We ran r2SCAN+rVV10 on a germanium substitutional on silicon (Ge_Si) in Sc₃SiC (Pm-3m, No. 221) (1 of 8 replaced) and found that its ΔE_sub is -0.37 eV.

We ran optB88-vdW on a nitrogen substitutional on oxygen (N_O) (5-fold site) in cesium iodate (Pmn2₁, No. 31) (1 of 18 replaced) (remark: doubtful: it includes the strain energy of another functional's geometry) and found that its ΔE_sub is 4.32 eV.

We ran rMS-RPBEl on a manganese substitutional on rhodium (Mn_Rh) in Ru₂RhAl₃ (P4/mmm, No. 123) (1 of 4 replaced) (remark: doubtful: it includes the strain energy of another functional's geometry) and found that its ΔE_sub is 1.60 eV.

When a palladium substitutional on rhodium (Pd_Rh) (site 1 of 2) in La₈Rh₅Co (I-4, No. 82) (1 of 10 replaced) is calculated with r2SCAN+SOC (remark: doubtful: it includes the strain energy of another functional's geometry), the ΔE_sub is -0.19 eV.

We ran hybrid DFT (HSE06) on a sulfur substitutional on oxygen (S_O) (next to 1 Nb) in Li₂TaNbO₆ (Pmm2, No. 25) (1 of 18 replaced) (remark: doubtful: it includes the strain energy of another functional's geometry) and found that its ΔE_sub is 3.46 eV.

When a hafnium substitutional on scandium (Hf_Sc) in ScRh₂Pt (P4/mmm, No. 123) (1 of 8 replaced) is calculated with DFT (r2SCAN) (remark: doubtful), the ΔE_sub is -0.41 eV.

We ran hybrid DFT (HSE06) on a lithium substitutional on zinc (Li_Zn) (site 2 of 3) in CdZnSSe (Pmm2, No. 25) (1 of 6 replaced) and found that its ΔE_sub is 0.93 eV.

When a germanium substitutional on arsenic (Ge_As) (site 1 of 5) in In₇As₅Sb₂ (Cm, No. 8) (1 of 15 replaced) is calculated with hybrid DFT (HSE06) (remark: doubtful: the cell isn't fully relaxed), the ΔE_sub is 1.46 eV.

We ran hybrid DFT (HSE06) on a lead substitutional on antimony (Pb_Sb) (4-fold site) in BaPd₂Sb₂ (P4/nmm, No. 129) (1 of 12 replaced) and found that its ΔE_sub is 0.49 eV.

When a lanthanum substitutional on calcium (La_Ca) (next to 3 Ba, 1 Ca and 4 Sr) in Ba₂Sr₂Ca₃ (R-3m, No. 166) (1 of 12 replaced) is calculated with PET-OMat-S (machine-learned potential), the ΔE_sub is 0.44 eV.

We ran DFT-LDA on Au substituting for Bi in SrBi2O6 (P-31m) (1 in 6) (remark: doubtful: it includes the strain energy of another functional's geometry) and found that its ΔE_sub is 3.79 eV.

We ran r2SCAN+D3(BJ) on Y substituting for Te (3-fold site) in β-As2Te3 (R-3m) (1 in 21) and found that its ΔE_sub is -2.09 eV.